First-principles data

compound, symmetry, functional, result
Y2GaP3, R3m, r2SCAN+rVV10, mass per unit volume 4.20 g/cc; energy above the convex hull of competing phases 234 meV atom⁻¹; atomisation energy per atom 4.92 eV per atom
monoclinic WSi₃, No. 11, DFT (r2SCAN), mass per unit volume 7.38 g/cc; energy above the convex hull of competing phases 117 meV atom⁻¹; atomisation energy per atom 5.61 eV per atom; N(EF) 0.25 per eV per atom
orthorhombic TaMnAl, No. 63, DFT (r2SCAN), magnetisation μ_0M computed with the r²SCAN functional 0.00 T
tetragonal AlF, No. 107, DFT (r2SCAN), computed E_gap 0.00 eV